We ran r2SCAN+rVV10 on the etch step (*N)2(*NH)GeF + HCl(g) → (*N)2GeClF···*NH2 (HCl adding across the Ge-N back bond (to *NH); Ge in place of the reacting Si atom) on β-phase Si3N4 (0001) surface functionalized with NH2 at 6.0 groups/nm² and NH at 6.0 groups/nm² (1.50 nm² cell) (remark: this method missed its lab check on barriers; a higher saddle may lie on the way) and found that its ETS (relative to separated reactants) is 0.19 eV and its reverse activation energy from an intermediate is 0.94 eV. We ran rev-vdW-DF2//r2SCAN+rVV10 on the reaction O-H* + Ru(dmbd)(CO)3 → O-Ru(CO)3(dmbd·H)* (Ru(dmbd)(CO)3 = tricarbonyl(2,3-dimethylbutadiene)ruthenium) at a full inhibitor layer of acetic acid (bound by AcOH + OH* → C2H3O2* + H2O; 0.7 per nm²) on methylated amorphous SiO2 (a model of SiOCH), with 2.8 Si-CH3 and 1.4 OH per nm² (1.45 nm² cell) (remark: not checked against measurements; an unconfirmed saddle; one patch of a glass that a learned potential made; the slab may have a lower form) and found that its apparent activation energy relative to the separated reactants is 1.80 eV, its activation barrier from the adsorbed state is 2.32 eV and its shift of the transition-state energy by the inhibitor, inhibited less uninhibited surface, each at its best site is 1.21 eV. We ran r2SCAN+rVV10 on the reaction O-H* + Mo(NMe2)4 → O-Mo(NMe2)3* + HNMe2 (Mo(NMe2)4 = tetrakis(dimethylamido)molybdenum) at a full inhibitor layer of aniline (bound by aniline + OH* → C6H6N* + H2O; 4.5 per nm²) on amorphous Al2O3 surface bearing 7.2 OH groups per nm² (1.11 nm² cell) (remark: not checked against measurements; from a constrained structure, not a true saddle; its electronic state is in doubt; one patch of a glass that a learned potential made; other bonds change too; the slab has a lower form) and found that its apparent activation energy relative to the separated reactants is 10.37 eV, its activation barrier from the adsorbed state is 11.03 eV and its shift of the transition-state energy by the inhibitor, inhibited less uninhibited surface, each at its best site is 11.51 eV. We ran PBE0-D3(BJ) on r2SCAN+rVV10 geometries on the reaction Si-H + NH3 → Si-NH2 + H2 of one molecule with one Si-H bond in amorphous SiCN:H with a hydrogen content of 39 at.% (simulation cell Si36N22C28H54) (at one 1.47 Å bond picked as typical, with the attacked Si bonded to 1 H and 3 N, and the leaving H to 1 Si) (remark: barely checked against measurements; the glass is a bond-switching model; probably about 0.2 eV too low, to judge by coupled cluster on molecules) and found that its E(TS) − E(free molecule) − E(empty glass) is 1.78 eV and its transition-state energy above the molecule's lowest state beside the bond is 2.22 eV. We ran r2SCAN+rVV10 on the reaction [C5H7O2]* + Ru(chd)(CO)3 → [C5H7O2]Ru(chd)(CO)2* + CO (Ru(chd)(CO)3 = tricarbonyl(1,3-cyclohexadiene)ruthenium) at a full inhibitor layer of acetylacetone (enol) (bound by Hacac → C5H7O2* + ½ H2; 3.4 per nm²) on bare (100) face of TiN (1.78 nm² cell) (remark: not checked against measurements; a structure isn't fully relaxed; from a constrained structure, not a true saddle) and found that its apparent activation energy relative to the separated reactants is 5.08 eV. When the reaction SiH2I2 → SiH2I* + I* at a full inhibitor layer of (dimethylamino)trimethylsilane (bound by SiMe3(NMe2) → SiC5H14N* + ½ H2; 2.0 per nm²) on clean tungsten (110) surface (1.48 nm² cell) is calculated with rev-vdW-DF2//r2SCAN+rVV10 (remark: not checked against measurements; the inhibitors move aside, over an unknown barrier; the top may be a constrained point on the way into the layer), the apparent activation energy relative to the separated reactants is 0.27 eV. We ran rev-vdW-DF2//r2SCAN+rVV10 on the reaction [C5H13O2Si]* + Hf(NMe2)4 → NMe2* + [C5H13O2Si]Hf(NMe2)3* (Hf(NMe2)4 = tetrakis(dimethylamido)hafnium) at a full inhibitor layer of trimethoxy(propyl)silane (bound by Si(nPr)(OMe)3 → SiC5H13O2* + CH2O* + ½ H2; 2.0 per nm²) on clean molybdenum (110) surface (1.54 nm² cell) (remark: not checked against measurements; an unconfirmed saddle) and found that its apparent activation energy relative to the separated reactants is 1.88 eV and its activation barrier from the adsorbed state is 2.53 eV. We ran r2SCAN+rVV10 on the reaction O-H* + HfCp(OMe)3 → O-Hf(C5H5)(OMe)2* + MeOH (HfCp(OMe)3 = (cyclopentadienyl)trimethoxohafnium) on amorphous Ta2O5 surface bearing 4.7 OH groups per nm² (1.27 nm² cell) (remark: this method missed its lab check on barriers; one patch of a glass that a learned potential made; the slab has a lower form) and found that its apparent activation energy relative to the separated reactants is -1.74 eV. When the reaction Hf-O + H2O → Hf-OH + H-O of one molecule with one Hf-O bond in amorphous HfO2 (at one 1.92 Å bond picked for a low transition state and for a low product, with the attacked Hf bonded to 7 O, and the leaving O to 2 Hf at an angle of 113° to the bond) is calculated with PBE0-D3(BJ) on r2SCAN+rVV10 geometries (remark: barely checked against measurements; a learned potential made the glass; other bonds change too; probably about 0.2 eV too low, to judge by coupled cluster on molecules; the search is unsure in glasses with a metal; the attacked bond doesn't fully break), the E(TS) − E(free molecule) − E(empty glass) is -0.99 eV and the transition-state energy above the molecule's lowest state beside the bond is 0.20 eV. When the reaction AlMe3 → C3H8Al* + H* (by C-H scission; AlMe3 = trimethylaluminium) at a full inhibitor layer of butanethiol (bound by BuSH → C4H9S* + ½ H2; 6.1 per nm²) on clean copper (111) surface (1.48 nm² cell) is calculated with optB88-vdW//r2SCAN+rVV10 (remark: not checked against measurements; a structure isn't fully relaxed; from a constrained structure, not a true saddle; includes a rearrangement of the surface; the inhibitors move aside, over an unknown barrier), the apparent activation energy relative to the separated reactants is 2.84 eV, the activation barrier from the adsorbed state is 3.31 eV and the shift of the transition-state energy by the inhibitor, inhibited less uninhibited surface, each at its best site is 2.42 eV. When the reaction Hf(NEtMe)4 → Hf(NEtMe)3* + NEtMe* (Hf(NEtMe)4 = tetrakis(ethylmethylamido)hafnium) at a full inhibitor layer of aniline (bound by aniline → C6H6N* + ½ H2; 1.9 per nm²) on clean ruthenium (0001) surface (1.57 nm² cell) is calculated with rev-vdW-DF2//r2SCAN+rVV10 (remark: not checked against measurements), the apparent activation energy relative to the separated reactants is 0.77 eV, the activation barrier from the adsorbed state is 1.78 eV, the shift of the transition-state energy by the inhibitor, inhibited less uninhibited surface, each at its best site is 3.09 eV and the energy of the adsorbed products relative to the separated reactants is -0.77 eV. When the reaction Si-O + NH3 → Si-NH2 + H-O of one molecule with one Si-O bond in amorphous Al2SiO5 (mean over 3 typical bonds) is calculated with r2SCAN+rVV10 (remark: barely checked against measurements; a learned potential made the glass; probably about 0.2 eV too low, to judge by coupled cluster on molecules; the search is unsure in glasses with a metal; at some sites the attacked bond doesn't fully break; at some sites a higher saddle may lie on the way), the E(TS) − E(free molecule) − E(empty glass) is 2.16 eV. We ran rev-vdW-DF2//r2SCAN+rVV10 on the reaction Ru(tmm)(CO)3 → Ru(tmm)(CO)2* + CO (Ru(tmm)(CO)3 = tricarbonyl(trimethylenemethane)ruthenium) at a full inhibitor layer of butanethiol (bound by BuSH + OH* → C4H9S* + H2O; 2.7 per nm²) on amorphous TiO2 surface bearing 4.1 OH groups per nm² (1.46 nm² cell) (remark: not checked against measurements; one patch of a glass that a learned potential made) and found that its apparent activation energy relative to the separated reactants is 1.44 eV, its activation barrier from the adsorbed state is 2.10 eV, its shift of the transition-state energy by the inhibitor, inhibited less uninhibited surface, each at its best site is 0.39 eV, its energy of the adsorbed products relative to the separated reactants is 1.13 eV and its reaction energy from the separated reactants to the separated products is 1.14 eV. We ran r2SCAN on r2SCAN+rVV10 geometries on the reaction Si-O + H2O → Si-OH + H-O of one molecule with one Si-O bond in Si4O5N2 in the amorphous state (at one 1.62 Å bond picked as typical, with the attacked Si bonded to 4 O, and the leaving O to 2 Si at an angle of 128° to the bond) (remark: barely checked against measurements; a learned potential made the glass; probably about 0.2 eV too low, to judge by coupled cluster on molecules; the highest of 2 saddles) and found that its E(TS) − E(free molecule) − E(empty glass) is 1.83 eV and its transition-state energy above the molecule's lowest state beside the bond is 2.10 eV. When the reaction O-H* + Hf(NMe2)4 → O-Hf(NMe2)3* + HNMe2 (Hf(NMe2)4 = tetrakis(dimethylamido)hafnium) at a full inhibitor layer of 3-hexyne (bound by hexyne + H* → C6H11*; 2.8 per nm²), less one molecule per cell, on Cu2O(100) surface bearing 5.6 bridging OH groups per nm², representing the native oxide of copper (1.43 nm² cell) is calculated with r2SCAN+rVV10 (remark: not checked against measurements), the apparent activation energy relative to the separated reactants is -0.32 eV, the activation barrier from the adsorbed state is 0.52 eV, the energy of the adsorbed products relative to the separated reactants is -1.34 eV and the reaction energy from the separated reactants to the separated products is -0.93 eV. When the reaction Si-H + HF → Si-F + H2 of one molecule with one Si-H bond in a-SiC:H with 42 at.% H (modeled as Si40C44H60) (at one 1.49 Å bond picked for a low transition state, with the attacked Si bonded to H at 1.49, C at 1.85, C at 1.93 and C at 1.97 Å, and the leaving H to 1 Si) is calculated with r2SCAN+rVV10 (remark: barely checked against measurements; the glass is a bond-switching model; probably about 0.2 eV too low, to judge by coupled cluster on molecules), the E(TS) − E(free molecule) − E(empty glass) is 0.83 eV and the transition-state energy above the molecule's lowest state beside the bond is 1.20 eV. We ran r2SCAN on r2SCAN+rVV10 geometries on the reaction Si-O + HBr → Si-Br + H-O of one molecule with one Si-O bond in P2O5-SiO2 glass with an atomic ratio Si:P of 8:1 (model composition Si32P4O74) (at one 1.63 Å bond picked for a low product, with the attacked Si bonded to 4 O, and the leaving O to 2 Si at an angle of 137° to the bond) (remark: barely checked against measurements; the glass is a bond-switching model; probably about 0.2 eV too low, to judge by coupled cluster on molecules) and found that its E(TS) − E(free molecule) − E(empty glass) is 2.54 eV and its transition-state energy above the molecule's lowest state beside the bond is 2.69 eV. We ran r2SCAN on r2SCAN+rVV10 geometries on the reaction Si-N + H2O → Si-OH + H-N of one molecule with one Si-N bond in Si2N2O in the amorphous state (at one 1.79 Å bond picked for a low transition state, with the attacked Si bonded to 4 N, and the leaving N to 3 Si at angles of 93° and 156° to the bond) (remark: barely checked against measurements; a learned potential made the glass; probably about 0.2 eV too low, to judge by coupled cluster on molecules) and found that its E(TS) − E(free molecule) − E(empty glass) is 0.17 eV and its transition-state energy above the molecule's lowest state beside the bond is 0.40 eV.